Calculated properties

| Formula | Space group | Case | Theory | Remark | Result |
|---|---|---|---|---|---|
| Cd5Cu | Pmmm | - | SCAN+rVV10 | doubtful: it includes the strain energy of another functional's geometry | structural energy difference relative to the P4/mmm form -11.21 meV/atom |
| CaLa2PbO6 | R-3 | at the lattice parameters of CaLa2GeO6 | DD-r2SCANH | - | theoretical E_g^dir 6.626 eV |